DFT results

Within r2SCAN, intermetallic ScMn3Pt12 (space group P4/mmm, tetragonal) is found to have a computed E_g (with SOC) of 0.00 eV.

Within r2SCAN, Hf2Ti3Bi2 (space group C2/m) is found to have a Bi 6p electron count per atom (filled states) of 3.7 and a DOS-weighted average of E − E_F over occupied Bi 6p states of -3.64 eV.

Rb3Tb2DyO6 (rubidium terbium dysprosium oxide) (space group C2/m, monoclinic) was studied in r2SCAN (remark: 4f levels left out), where its E_hull equals 0.0 meV/atom and its calculated density equals 6.69 g/cm^3.

Within r2SCAN, MgSnP2O7 (space group P-1, triclinic) is found to have a volume per atom of 12.6 Å³ per atom.

Y6SiP2Se3 (space group C2/m) was studied in r2SCAN, where its zz component of the Si electric-field-gradient tensor in its principal axis system equals 0.11 ×10²¹ V/m², its EFG asymmetry parameter η at the Si site equals 0.51, its zz component of the P electric-field-gradient tensor in its principal axis system equals 0.47 ×10²¹ V/m² and its EFG asymmetry parameter η at the P site equals 0.50.

Ca2Ir2GaGe3 (calcium iridium gallium germanide) (space group Cm, monoclinic) was studied in r2SCAN, where its elastic stiffness constant C44 equals 75.1 GPa, its elastic stiffness constant C55 equals 43.8 GPa, its elastic stiffness constant C66 equals 31.9 GPa, its elastic stiffness constant C15 equals -0.2 GPa, its elastic stiffness constant C25 equals 1.5 GPa and its elastic stiffness constant C35 equals 0.6 GPa.

TaNb3W2Mo6 (space group Immm) was studied in r2SCAN, where its plasma frequency ω_p equals 6.62 eV, its rms band velocity at the Fermi level equals 7.79 ×10⁵ m/s, its product of resistivity and mean free path equals 9.52 ×10⁻¹⁶ Ω m², its min. plasma freq. equals 6.27 eV, its maximum Drude plasma frequency equals 6.87 eV and its ρλ along the most favorable axis equals 9.01 ×10⁻¹⁶ Ω m².

Within r2SCAN, W2AlSi3 (tungsten aluminum silicide) (space group P4mm, tetragonal) is found to have an elastic stiffness constant C11 of 323 GPa, an elastic stiffness constant C12 of 189 GPa, an elastic stiffness constant C13 of 116 GPa, an elastic stiffness constant C33 of 467 GPa, an elastic stiffness constant C44 of 214 GPa and an elastic stiffness constant C66 of 211 GPa.

Within r2SCAN, Ti6InSb2 (titanium indium antimonide) (space group P-62m, hexagonal) is found to have a rigidity modulus of 44.0 GPa, a Young's modulus E of 117 GPa, a ν of 0.33, a calculated density of 6.28 g/cm^3, an incompressibility K of 115 GPa and a universal elastic anisotropy (A_U) of 0.29.

Within r2SCAN, the 121Sb Mössbauer spectrum of RuBiSb (space group P21/c) is found to have an isomer shift at Sb nuclei (InSb standard) of 0.05 mm/s, an electric quadrupole interaction parameter eQV_zz for antimony of 10.27 mm/s, a zz component of the Sb electric-field-gradient tensor in its principal axis system of -23.4 ×10²¹ V/m² and an EFG asymmetry parameter η at the Sb site of 0.41.

Within r²SCAN+U, NaTlPu2Cl8 (sodium thallium plutonium chloride) (space group P2/m, monoclinic) is found to have an average volume of sodium atoms by Bader partitioning of 10.0 Å3, an average volume of thallium atoms by Bader partitioning of 32.0 Å3, an average volume of plutonium atoms by Bader partitioning of 21.1 Å3 and an average volume of chlorine atoms by Bader partitioning of 35.8 Å3.

ZnNiTe (zinc nickel telluride) (space group R3m, rhombohedral) was studied in r²SCAN+rVV10, where its ħω_p (intraband, unscreened) equals 3.79 eV, its minimum principal-axis bare plasma energy ħω_p,min equals 1.43 eV, its lowest bulk plasmon energy equals 1.33 eV, its extent of the optically clear region above the plasmon energy equals 0.00 eV, its solar absorptance of an opaque sample equals 53 % and its daylight transmittance of a 10 nm film equals 41 %.